Computed values

DFT (LDA) gives TiPtAu (space group P4/nmm) an E_form of -0.75 eV atom⁻¹.
hybrid DFT (HSE06) gives CaS3 (space group Aea2) a theoretical bandgap energy of 2.05 eV.
DFT (r2SCAN) predicts that BeCN2 (space group I-4m2) has a volume per atom of 9.5 Å3/atom.
DFT-PBEsol predicts that RbYIn2Cl6 (space group R3) has a bulk elastic modulus of 14 GPa.
PET-MAD-S 1.6 (machine-learned potential) gives Rh3As2 (space group P-4m2) a volume per atom of 15.5 Å3/atom.
hybrid DFT (HSE06) gives Al2STe2 (space group Imm2) a theoretical smallest valence-to-conduction band gap at the same k-point of 3.450 eV and an orientationally averaged effective hole mass (harmonic average) of 0.580 m0.
r²SCAN+rVV10 gives In3NbS4 (space group I-43m) a theoretical bandgap energy of 2.04 eV.
vdW-DF3-opt1 gives Ag2TlBiCl6 (space group R3) (biaxially strained by +1% in the (0001) plane) a strain-induced change in total energy of 0.323 meV per atom and a mean in-plane stress σ_∥ (positive = tensile) of 0.208 GPa.
rVV10 gives Ga2Al2TeSe5 (space group Cm) an orientationally averaged effective hole mass (harmonic average) of 0.313 m0, a G_VRH of 17.77 GPa, a Young's modulus (Voigt–Reuss–Hill average) of 45.80 GPa, a maximum phonon frequency at Γ (simulation cell) of 305.5 cm^-1, an enthalpy of mixing ΔH_mix from the Cmc21 end members GaAlSe3 and GaAlTe3 of 18.89 meV per atom and a Hill-averaged Poisson ratio of 0.288.
DFT (LDA) gives BaNiZn (space group P-6m2) a density of states within about 0.2 eV of the Fermi energy of 0.484 states/eV per atom and an avg. Fermi velocity v_F of 4.514 10⁵ m/s.
PET-OMat-S (machine-learned potential) gives CuPbAsO4 (space group P-1) (biaxially strained by -1.5% in the (001) plane) a strain-induced change in total energy of 1.688 meV per atom and a mean in-plane stress σ_∥ (positive = tensile) of -1.076 GPa.
DFT-PBEsol gives HfTiSi (space group I4/mmm) a bulk elastic modulus of 145 GPa.